First-principles data

rhombohedral BaCu in R-3m
functional: vdW-DF2
remark: doubtful
average electron speed at the Fermi level: 4.155 10⁵ m/s

cubic ZrAu<sub>2</sub>Ga in Fm-3m, on the lattice of ZrCu2Ga
functional: r²SCAN
remark: doubtful
average electron speed at the Fermi level: 8.264 10⁵ m/s

hexagonal HfGe in P6<sub>3</sub>/mmc, started as wurtzite
functional: MS2
remark: doubtful
average electron speed at the Fermi level: 5.032 10⁵ m/s

HfZr2Pd in P4/mmm
functional: HISS
remark: doubtful
average electron speed at the Fermi level: 3.266 10⁵ m/s

trigonal AuPbAs in P3m1, on the lattice of AuSbAs
functional: rMS-RPBEl
remark: doubtful
average electron speed at the Fermi level: 9.982 10⁵ m/s

tetragonal Ta<sub>2</sub>MoZn in P4/mmm
functional: r²SCAN+SOC
remark: doubtful
average electron speed at the Fermi level: 3.598 10⁵ m/s

WCu2 in P6/mmm, on the lattice of TiCu2
functional: rSCAN
remark: doubtful
average electron speed at the Fermi level: 2.845 10⁵ m/s

AuCuAg in P3m1
functional: r²SCAN
remark: doubtful
average electron speed at the Fermi level: 11.22 10⁵ m/s

L12 CrPt3 in Pm-3m, -0.75% biaxial strain in the (001) plane
functional: GGA-PBEsol
remark: doubtful
average electron speed at the Fermi level: 3.002 10⁵ m/s

FeS in P63/mmc
functional: GGA-PBEsol
remark: doubtful
average electron speed at the Fermi level: 2.506 10⁵ m/s

tetragonal IrPt<sub>3</sub> in P4/mmm
functional: r²SCAN
remark: doubtful
average electron speed at the Fermi level: 3.437 10⁵ m/s

tetragonal WAg<sub>2</sub>Cu in P4/mmm
functional: LAK
remark: doubtful
average electron speed at the Fermi level: 4.296 10⁵ m/s

cubic PtSb<sub>2</sub> (platinum diantimonide) in Fm-3m
functional: r²SCAN+rVV10
remark: doubtful
average electron speed at the Fermi level: 7.368 10⁵ m/s

cubic AgPdAl<sub>2</sub> in Fm-3m
functional: HSE
remark: doubtful
average electron speed at the Fermi level: 15.48 10⁵ m/s

LaYSn2 in P4/mmm
functional: LDA (VWN)
remark: doubtful
average electron speed at the Fermi level: 2.897 10⁵ m/s

orthorhombic Y<sub>2</sub>InAl in Amm2
functional: r²SCAN+rVV10
remark: doubtful
average electron speed at the Fermi level: 2.952 10⁵ m/s

ZrAuGe2 in P4/mmm
functional: GGA-PBEsol
remark: doubtful
average electron speed at the Fermi level: 5.992 10⁵ m/s

tetragonal TiZn<sub>2</sub>Sb in P4/mmm
functional: r²SCAN
remark: doubtful
average electron speed at the Fermi level: 4.761 10⁵ m/s

orthorhombic W<sub>2</sub>RuCu in Cmmm
functional: GGA-PBEsol
remark: doubtful
average electron speed at the Fermi level: 4.864 10⁵ m/s

tetragonal TiGe in P4/mmm
functional: r²SCAN
remark: doubtful
average electron speed at the Fermi level: 4.064 10⁵ m/s

orthorhombic NbTaAl<sub>2</sub> in Cmmm
functional: LDA
remark: doubtful
average electron speed at the Fermi level: 4.775 10⁵ m/s

Ba2CoGa in R3m
functional: MS-B86bl
remark: doubtful
average electron speed at the Fermi level: 1.951 10⁵ m/s

Sc2ZrIn in Pmmm
functional: HSE
average electron speed at the Fermi level: 2.918 10⁵ m/s

La3Ge in Pm-3m, on the lattice of La3Sn
functional: LDA
remark: doubtful
average electron speed at the Fermi level: 3.600 10⁵ m/s

cubic ScZrRuIr in F-43m
functional: mBEEF
remark: doubtful
average electron speed at the Fermi level: 3.723 10⁵ m/s

orthorhombic La<sub>2</sub>CdSi in Pmmm
functional: r²SCAN
remark: doubtful
average electron speed at the Fermi level: 2.931 10⁵ m/s

ZrTiCuIn in P4mm
functional: GGA-PBEsol
remark: doubtful
average electron speed at the Fermi level: 2.544 10⁵ m/s

PtCd3 in P4/mmm
functional: HSE
remark: doubtful
average electron speed at the Fermi level: 11.21 10⁵ m/s

tetragonal RuPdGa<sub>2</sub> in P4/mmm
functional: r²SCAN
remark: doubtful
average electron speed at the Fermi level: 5.679 10⁵ m/s

AgCuIn2 in Amm2
functional: rev-vdW-DF2
remark: doubtful
average electron speed at the Fermi level: 11.40 10⁵ m/s

tetragonal MgCd in P4/mmm, on the lattice of PdCd
functional: GGA-PBEsol
remark: doubtful
average electron speed at the Fermi level: 12.28 10⁵ m/s

rhombohedral CaZnSi<sub>2</sub> in R-3m
functional: LDA
average electron speed at the Fermi level: 7.008 10⁵ m/s